DFT results

barium carbide (BaC2) (space group I4/mmm), on the lattice of SrC2
functional: CHGNet 0.3.0 (machine-learned potential)
lowest zone-centre optic mode frequency (negative when imaginary): 201.4 cm^-1

L12 Ni3Pd (space group Pm-3m)
functional: WC
lowest zone-centre optic mode frequency (negative when imaginary): 199.7 cm^-1

BiRuAl2O6 (space group R3)
functional: SevenNet-l3i5 (machine-learned potential)
lowest zone-centre optic mode frequency (negative when imaginary): 121.6 cm^-1

hexagonal close-packed Ru, +1.5% biaxial strain in the (0001) plane
functional: PET-MAD-S 1.6 (machine-learned potential)
lowest zone-centre optic mode frequency (negative when imaginary): 187.5 cm^-1

TaSi3C4 (space group P3m1)
functional: GFN1-xTB (tight binding)
lowest zone-centre optic mode frequency (negative when imaginary): 57.56 cm^-1

ordered GeZnSe0.5Te1.5 (space group P4/mmm)
functional: PET-OMat-S (machine-learned potential)
lowest zone-centre optic mode frequency (negative when imaginary): -100.8 cm^-1

Ga6PNAs4 (space group Pmm2)
functional: PET-OMat-S (machine-learned potential)
lowest zone-centre optic mode frequency (negative when imaginary): 56.36 cm^-1

ordered InSe0.5S0.5 (space group P-3m1)
functional: PBE+D3
lowest zone-centre optic mode frequency (negative when imaginary): 19.76 cm^-1

AlPS4 (space group I222), +2.4% biaxial strain in the (001) plane, other dimensions held
functional: rev-vdW-DF2
lowest zone-centre optic mode frequency (negative when imaginary): 68.69 cm^-1

Sr2HfGeO6 (space group Fm-3m)
functional: PBEsol
lowest zone-centre optic mode frequency (negative when imaginary): -102.5 cm^-1
average electronic part of the relative permittivity: 4.373
directionally averaged long-wavelength refractive index: 2.091
linear birefringence (e-ray index minus o-ray index): 0.000

calcium magnesium telluride (CaMgTe2) (space group P3m1), +2.4% biaxial strain in the (0001) plane
functional: PBEsol
lowest zone-centre optic mode frequency (negative when imaginary): 32.34 cm^-1
average electronic part of the relative permittivity: 5.029
directionally averaged long-wavelength refractive index: 2.243
linear birefringence (e-ray index minus o-ray index): 0.007

intermetallic AlCu (space group P4/mmm), -1% biaxial strain in the (110) plane
functional: PBEsol
lowest zone-centre optic mode frequency (negative when imaginary): 242.1 cm^-1

matlockite (PbFCl) (space group P4/nmm), -0.75% biaxial strain in the (001) plane
functional: PBEsol
lowest zone-centre optic mode frequency (negative when imaginary): 44.70 cm^-1

rock-salt MgS (space group Fm-3m), +1% biaxial strain in the (001) plane
functional: LDA
lowest zone-centre optic mode frequency (negative when imaginary): 230.1 cm^-1
average electronic part of the relative permittivity: 5.508
directionally averaged long-wavelength refractive index: 2.347
linear birefringence (e-ray index minus o-ray index): -0.009
measured: unstrained MgS (B1, Fm-3m): refractive index 2.271 (at 589 nm); unstrained MgS (rock-salt, Fm-3m): electronic permittivity 5.11

NiSi2 (space group Fm-3m)
functional: rSCAN
lowest zone-centre optic mode frequency (negative when imaginary): 314.5 cm^-1

intermetallic Ti2Ag (space group I4/mmm)
functional: PET-OMat-S (machine-learned potential)
lowest zone-centre optic mode frequency (negative when imaginary): 123.8 cm^-1